Crystal  Symmetry  Case  Theory  Remark  Result
CdS  F-43m, #216  cleavage along the (111) plane, cleaved between atomic layers 2.54 Å apart, one surface Cd-terminated and the other S-terminated  DFT (r2SCAN)  -  rigid decohesion energy at an opening of 1.4 Å 1.431 J m⁻²; rigid decohesion energy at an opening of 1.9 Å 1.757 J m⁻²; rigid decohesion energy at an opening of 2.6 Å 2.004 J m⁻²; rigid decohesion energy at an opening of 3.6 Å 2.166 J m⁻²
Hf  P63/mmc, #194  cleavage along the (10-10) plane, interlayer spacing 1.84 Å at the cleavage plane  DFT (r2SCAN)  r2SCAN probably overstates the clean faces' magnetism  rigid decohesion energy at an opening of 0.15 Å 0.075 J m⁻²; rigid decohesion energy at an opening of 0.3 Å 0.273 J m⁻²; rigid decohesion energy at an opening of 0.45 Å 0.549 J m⁻²; rigid decohesion energy at an opening of 0.6 Å 0.857 J m⁻²; rigid decohesion energy at an opening of 0.72 Å 1.112 J m⁻²; rigid decohesion energy at an opening of 0.8 Å 1.282 J m⁻²
MoSi2  I4/mmm  cleavage through a sheet of Sc on Mo sites in the (001) plane, C11b structure, 2.44 Sc per nm² or 1 per 4 primitive cells of the plane, neutral cell, cut between atomic planes 1.33 Å apart, with Si outermost on both sides  DFT (r2SCAN)  -  rigid decohesion energy at an opening of 0.25 Å 0.360 J m⁻²; rigid decohesion energy at an opening of 0.45 Å 0.940 J m⁻²; rigid decohesion energy at an opening of 0.57 Å 1.326 J m⁻²; rigid decohesion energy at an opening of 0.65 Å 1.585 J m⁻²; rigid decohesion energy at an opening of 0.9 Å 2.355 J m⁻²; rigid decohesion energy at an opening of 1.4 Å 3.485 J m⁻²
CoAl  Pm-3m, #221  cleavage along the (110) plane, cleaved between atomic layers 1.99 Å apart, each surface terminated by both Co and Al  DFT (r2SCAN)  alternating moments, which are left out, would lower it  rigid decohesion energy at an opening of 1.05 Å 3.164 J m⁻²; rigid decohesion energy at an opening of 1.4 Å 3.907 J m⁻²; rigid decohesion energy at an opening of 1.9 Å 4.526 J m⁻²; rigid decohesion energy at an opening of 2.6 Å 4.890 J m⁻²; rigid decohesion energy at an opening of 3.6 Å 5.034 J m⁻²; decohesion energy for complete rigid separation 5.074 J m⁻²
Ru  P63/mmc  cleavage through a sheet of Pb on Ru sites in the (0001) plane, 3.95 Pb per nm² or 1 per 4 primitive cells of the plane, neutral cell, cut between atomic planes 2.13 Å apart  DFT (r2SCAN)  r2SCAN probably overstates the clean faces' magnetism  rigid decohesion energy at an opening of 0.25 Å 0.373 J m⁻²; rigid decohesion energy at an opening of 0.45 Å 0.920 J m⁻²; rigid decohesion energy at an opening of 0.52 Å 1.125 J m⁻²; rigid decohesion energy at an opening of 0.65 Å 1.502 J m⁻²; rigid decohesion energy at an opening of 0.9 Å 2.174 J m⁻²; rigid decohesion energy at an opening of 1.4 Å 3.167 J m⁻²
AlN  F-43m  cleavage on the (100) plane, cut between atomic planes 1.09 Å apart, with N outermost on one side and Al on the other  DFT (r2SCAN)  -  rigid decohesion energy at an opening of 0.15 Å 0.271 J m⁻²; rigid decohesion energy at an opening of 0.3 Å 1.011 J m⁻²; rigid decohesion energy at an opening of 0.45 Å 2.094 J m⁻²; rigid decohesion energy at an opening of 0.6 Å 3.390 J m⁻²; rigid decohesion energy at an opening of 0.66 Å 3.940 J m⁻²; rigid decohesion energy at an opening of 0.8 Å 5.204 J m⁻²
BaZrO3  Pm-3m, #221  cleavage along the (100) plane, perovskite (cubic), layer spacing 2.10 Å at the cut, mixed Zr–O and Ba–O terminations on the two sides  DFT (r2SCAN)  -  rigid decohesion energy at an opening of 0.15 Å 0.099 J m⁻²; rigid decohesion energy at an opening of 0.3 Å 0.322 J m⁻²; rigid decohesion energy at an opening of 0.45 Å 0.589 J m⁻²; rigid decohesion energy at an opening of 0.6 Å 0.861 J m⁻²; rigid decohesion energy at an opening of 0.8 Å 1.196 J m⁻²; rigid decohesion energy at an opening of 1.05 Å 1.546 J m⁻²
CoSi2  Fm-3m, #225  (111) cleavage with Ti replacing Co atoms at the fracture plane, CaF2-type structure, Ti areal density 2.05 nm⁻² or 1 per 4 in-plane primitive cells, neutral supercell, cut between layers spaced 1.53 Å, Si outermost on both faces  DFT (r2SCAN)  -  rigid decohesion energy at an opening of 0.25 Å 0.380 J m⁻²; rigid decohesion energy at an opening of 0.45 Å 0.945 J m⁻²; rigid decohesion energy at an opening of 0.65 Å 1.515 J m⁻²; rigid decohesion energy at an opening of 0.9 Å 2.109 J m⁻²; rigid decohesion energy at an opening of 1.4 Å 2.800 J m⁻²; rigid decohesion energy at an opening of 2.2 Å 3.098 J m⁻²
Rh2Si  Pnma, #62  cleavage along the (100) plane, structure type: Co2Si, cell edges: b < a < c, plane spacing at cut: 0.72 Å, termination: Rh (both sides)  DFT (r2SCAN)  -  rigid decohesion energy at an opening of 0.15 Å 0.138 J m⁻²; rigid decohesion energy at an opening of 0.3 Å 0.461 J m⁻²; rigid decohesion energy at an opening of 0.45 Å 0.874 J m⁻²; rigid decohesion energy at an opening of 0.6 Å 1.318 J m⁻²; rigid decohesion energy at an opening of 0.8 Å 1.905 J m⁻²; rigid decohesion energy at an opening of 1.05 Å 2.576 J m⁻²
CaO  Fm-3m  cleavage on the (211) plane, cut between atomic planes 0.98 Å apart, with Ca and O outermost on both sides  DFT (r2SCAN)  -  rigid decohesion energy at an opening of 1.4 Å 3.444 J m⁻²; rigid decohesion energy at an opening of 1.9 Å 4.513 J m⁻²; rigid decohesion energy at an opening of 2.6 Å 5.468 J m⁻²; rigid decohesion energy at an opening of 3.6 Å 6.102 J m⁻²; decohesion energy for complete rigid separation 6.330 J m⁻²
ZrS2  P-3m1, #164  cleavage along the (0001) plane, 1T, fracture plane between atomic planes 2.97 Å apart, S termination on both cleaved faces  r²SCAN+rVV10  -  rigid decohesion energy at an opening of 1.05 Å 0.128 J m⁻²; rigid decohesion energy at an opening of 1.4 Å 0.168 J m⁻²; rigid decohesion energy at an opening of 1.9 Å 0.210 J m⁻²; rigid decohesion energy at an opening of 2.6 Å 0.245 J m⁻²; rigid decohesion energy at an opening of 3.6 Å 0.272 J m⁻²; decohesion energy for complete rigid separation 0.311 J m⁻²
GaN  P63mc  cleavage through a sheet of Al on Ga sites in the (10-10) plane, wurtzite structure, 1.51 Al per nm² or 1 per 4 primitive cells of the plane, neutral cell, cut between atomic planes 1.84 Å apart, with Ga and N outermost on both sides  DFT (r2SCAN)  -  rigid decohesion energy at an opening of 0.25 Å 0.495 J m⁻²; rigid decohesion energy at an opening of 0.45 Å 1.216 J m⁻²; rigid decohesion energy at an opening of 0.65 Å 1.953 J m⁻²; rigid decohesion energy at an opening of 0.9 Å 2.766 J m⁻²; rigid decohesion energy at an opening of 1.4 Å 3.859 J m⁻²; rigid decohesion energy at an opening of 2.2 Å 4.576 J m⁻²
Mo  Im-3m  cleavage through a sheet of Au on Mo sites in the (100) plane, 2.52 Au per nm² or 1 per 4 primitive cells of the plane, neutral cell, cut between atomic planes 1.58 Å apart  DFT (r2SCAN)  r2SCAN probably overstates the clean faces' magnetism  decohesion energy for complete rigid separation 6.407 J m⁻²